DFT results

Crystal  Space group  Case  Method  Remark  Result
AuSn2Sb (gold tin antimonide)  R-3m  (11-20) slab, 4.2 Å thick  TM  -  density of electronic states g(E) within roughly 0.2 eV on either side of the Fermi level 0.498 states/eV per atom
Ta-Al compound TaAl6  I4/mmm  -  MACE-MPA-0 (machine-learned potential)  without LO-TO splitting  ω_max(Γ) 267 cm⁻¹
SrPS4  P-1  -  TASK  -  theoretical band-gap energy 3.08 eV
Tl2InTiCl6 (thallium indium titanium chloride)  R-3  -  vdW-DF  -  formation energy from the elements -1.67 eV atom⁻¹
Zr2Ti3NbN6 (zirconium titanium niobium nitride)  Pmm2  neutral nitrogen-site vacancy (site 4 of 6), simulation box of 48 atoms  r²SCAN  -  density of electronic states g(E) within roughly 0.4 eV on either side of the Fermi level 0.393 states/eV per atom
SnTeS4  Pmn21  sheet, 3 layers  rVV10  -  mh* (harmonic average over directions) 0.648 m₀
Cd2STe  Cm  neutral Cd vacancy (site 2 of 4), 32-atom cell  r²SCAN  -  mean outward NN displacement Δr around the defect -0.287 angstrom; largest displacement of a host atom 0.449 angstrom
HfPtGe (hafnium platinum germanide)  P-62m  -  r2SCAN-L  -  density of electronic states g(E) within roughly 0.4 eV on either side of the Fermi level 0.384 states/eV per atom
gillardite (Cl2Cu3H6NiO6)  -  neutral oxygen-site vacancy, simulation box of 36 atoms  r²SCAN  -  theoretical largest spacing between adjacent energy levels near the Fermi level 0.637 eV; theoretical energy separation between the highest filled and lowest empty states 0.603 eV
CaPd2O4 (calcium palladium oxide)  I41/a  neutral calcium-site vacancy, simulation box of 28 atoms  SOGGA  -  density of electronic states g(E) within roughly 0.4 eV on either side of the Fermi level 0.781 states/eV per atom
In3BiSe (indium bismuth selenide)  P21/m  (010) slab, 8.9 Å thick  HSE  -  E_vac − E_VBM 4.48 eV
Cu3Au-type InPt3  -  niobium replacing indium, on 1 of 8 sublattice sites  AM05  -  density of electronic states g(E) within roughly 0.4 eV on either side of the Fermi level 0.617 states/eV per atom